First-principles data

- Ba₂CrRuO₆ in Fm3̄m: r2SCAN ρ 6.93 g/cm³, formation energy ΔE_cp relative to the most competing phases 37 meV/atom, energy of cohesion 5.47 eV per atom
- Pb2PtI6 in P21/c: r2SCAN+rVV10 V/N 38.9 Å³/atom
- SiH₄ (silane) in P2₁/c: r2SCAN+rVV10 ρ 0.87 g/cm³, formation energy ΔE_cp relative to the most competing phases 2 meV/atom, energy of cohesion 2.83 eV per atom
- AuPClF3 in P21/m: r2SCAN+D4 ρ 4.79 g/cm³
- KTlI₂ in C2/m: HSE06 calculated band gap 3.63 eV
- HgPdF4 in I4/mcm: HSE06 calculated band gap 2.21 eV
- Y₂Pt₂Sn in P4/mbm: r2SCAN V/N 21.9 Å³/atom
- FeRhO₂(OH)₂ in P2₁/c: r2SCAN maximum on-site magnetic moment 3.83 Bohr magnetons, net magnetization 0.00 T, energy of the lowest non-ferromagnetic order relative to the ferromagnetic state -155 meV per magnetic atom
- Ba₂RuH₆ in Fm3̄m: HSE06 calculated band gap 3.21 eV
- vacancy-ordered double perovskite rubidium hexachloroplumbate: HSE06 calculated band gap 2.66 eV
- CsLi₂SbS₄ in I4̄2m: HSE06 calculated band gap 3.28 eV
- Cs₂CoO₃ in C2/m: HSE06 maximum on-site magnetic moment 2.94 Bohr magnetons, net magnetization 0.00 T, energy of the lowest non-ferromagnetic order relative to the ferromagnetic state -345 meV per magnetic atom
- MnFeSe₂ in Cm: HSE06 calculated band gap 2.66 eV
- Mg₂NiH₆ in I4/mmm: r2SCAN V/N 7.2 Å³/atom
- NiBeSi in F4̄3m: r2SCAN ρ 4.50 g/cm³, energy of cohesion 4.62 eV per atom, DOS at E_F 0.38 per eV per atom
- SrCrO₂ in Cmcm: r2SCAN+U+rVV10 V/N 14.6 Å³/atom